DFT results

We ran r2SCAN+rVV10 on Pca2_1 Hf0.5Zr0.5O2:Y with 6.25% Y on the cation sublattice and 1.56% compensating plus 1.56% uncompensated V_O on the O sublattice (stress-free, one quasi-random Hf15Zr15Y2O62 cell, single domain, axis 1 the long one and 3 along the polarization as counted from fluorite) (remark: not checked against measurements) and found that its piezoelectric tensor element e33 is -1.58 C/m2, its piezoelectric tensor element e31 is -1.30 C/m2, its piezoelectric tensor element e32 is -1.58 C/m2, its piezoelectric tensor element e15 is -0.21 C/m2 and its piezoelectric tensor element e24 is 0.58 C/m2.
When vacancy-compensated Sc-doped Pca2₁ HfO2, Sc on 12.5% of cation sites and vacancies on 3.12% of O sites ((111) film at -2% biaxial strain, one quasi-random Hf28Sc4O62 cell, single domain, axis 1 the long one and 3 along the polarization as counted from fluorite) is calculated with r2SCAN+rVV10 (remark: not checked against measurements), the piezoelectric tensor element e33 is -0.95 C/m2, the piezoelectric tensor element e31 is -0.31 C/m2, the piezoelectric tensor element e32 is -1.25 C/m2, the piezoelectric tensor element e15 is 0.15 C/m2 and the piezoelectric tensor element e24 is 0.62 C/m2.